DFT (r2SCAN) predicts that orthorhombic MnRhSi (space group Pnma) has a log moment slope with log volume of 0.54 and a hydrostatic bulk modulus of 148 GPa.

DFT (r2SCAN) gives CaLu2O4 (space group Fd-3m) a field gradient Vzz (Ca) of 0.00 ×10²¹ V/m², a field gradient Vzz (Lu) of -14.9 ×10²¹ V/m², a field gradient's asymmetry (Lu) of 0.00, a quadrupole coupling size (Lu) of 1255 MHz, a highest NQR line (Lu) of 269 MHz and a field gradient Vzz (O) of -1.01 ×10²¹ V/m².

DFT (r2SCAN) predicts that orthorhombic Cu2IrO6 (space group Pnnm) has an absorption of a small sphere in water (400 to 700 nm) of 30 μm²/μm³ and an absorption of a small sphere in water (700 to 1350 nm) of 5.8 μm²/μm³.

r²SCAN+rVV10 predicts that monoclinic RbLaSnS4 (space group P21/m) has a hole mass (along b) of 0.31 m_e, a hole mass (at 2° from a) of 3.9 m_e and a hole mass (at 2° from the normal to the ab plane) of 12 m_e.

DFT (r2SCAN) gives tetragonal RbBaBiO4 (space group I4mm) an electron effective mass of 0.75 electron masses.

r²SCAN+rVV10 gives monoclinic C10H15NO2S (space group P21) a bulk modulus of 11 GPa.

r²SCAN+U predicts that Tl3MnV2F9 (space group P-3m1) has a mean Bader basin volume (Tl) of 25.2 Å³, a mean Bader basin volume (Mn) of 9.6 Å³, a mean Bader basin volume (V) of 10.0 Å³ and a mean Bader basin volume (F) of 13.1 Å³.

DFT (r2SCAN) gives hexagonal Hf3Zr2Pt3 (space group P63/mcm) a permittivity at 633 nm (ε1) of 2.7 and a permittivity at 633 nm (ε2) of 22.

hybrid DFT (HSE06) predicts that tetragonal Na6BaO4 (space group P42/nmc) has a computed band gap of 3.05 eV.

hybrid DFT (HSE06) predicts that orthorhombic C6H8Cl8N4Pt (space group Pnnm) has a computed band gap of 3.35 eV.

DFT (r2SCAN) gives tetragonal YTiTaIr2 (space group I-4m2) a states at Fermi level with spin-orbit coupling of 0.69 per eV per atom and a cohesive energy with spin-orbit coupling of 6.64 eV/atom.

DFT (r2SCAN) gives 119Sn Mössbauer spectroscopy of monoclinic Y3Ni4Sn2 (space group C2/m) an isomer shift against CaSnO3 or SnO2 (Sn) of 1.51 mm/s, a quadrupole splitting (Sn) of -0.77 mm/s, a field gradient Vzz (Sn) of 9.10 ×10²¹ V/m² and a field gradient's asymmetry (Sn) of 0.32.

DFT (r2SCAN) predicts that triclinic K2Al2O(PO4)2 (space group P-1) has a formation energy of -2.77 eV per atom.

DFT (r2SCAN) predicts that rhombohedral Na3Th(CO3)4 (space group R32) has a net spin moment (with spin-orbit coupling) of 1.00 μB per formula unit.

r²SCAN+rVV10 gives trigonal RbPbLaCl6 (space group P-31c) an electrons per atom (filled shells, Rb 4p) of 6.0, a band centre from the valence band top (filled shells, Rb 4p) of -8.59 eV, an electrons per atom (filled shells, Pb 6s) of 2.0, a band centre from the valence band top (filled shells, Pb 6s) of -5.40 eV, an electrons per atom (filled shells, Pb 6p) of 1.2 and an electrons per atom (filled shells, La 5d) of 1.5.

DFT (r2SCAN) predicts that cubic Co3FeS4 (space group P-43m) has a bulk modulus of 45 GPa.

DFT (r2SCAN) gives tetragonal Sc6ZrIn (space group P4/mmm) a bulk modulus of 64 GPa.

DFT (r2SCAN) gives orthorhombic CaLaAl3O7 (space group Cmm2) an electron mass (along a) of 0.53 m_e, an electron mass (along c) of 0.56 m_e and an electron mass (along b) of 0.56 m_e.

r²SCAN shifted to the HSE06 gap gives NaAl(CN2)2 (space group Pbcn) a refractive index at long wavelengths of 1.89, an electronic permittivity of 3.56, a refractive index at 589 nm of 1.92, a birefringence at long wavelengths of 0.624, a birefringence at 589 nm of 0.671 and a Abbe number of 34.

DFT (r2SCAN) gives monoclinic Sc3Zn4Ga2 (space group C2/m) an elastic constant (C46) of -5.1 GPa.

DFT (r2SCAN) gives SrMgZnF6 (space group P-31c) an electron density of states mass of 0.55 m_e, an effective density of conduction states at 300 K of 1e+19 per cm³, a distance to the next conduction band of 1.20 eV, a hole mass of 18 m_e, a hole density of states mass of 22 m_e and an effective density of valence states at 300 K of 2.5e+21 per cm³.

r²SCAN+rVV10 predicts that monoclinic C6H15N3O10P2 (space group P21) has a formation energy of -0.94 eV per atom.

DFT (r2SCAN) predicts that rhombohedral Na2Zn3ScF12 (space group R-3m) has a volume of 15.9 Å³ per atom.

DFT (r2SCAN) predicts that orthorhombic CaCuScTeS2 (space group Cmcm) (remark: elastically unstable) has a density of 4.16 g/cm³.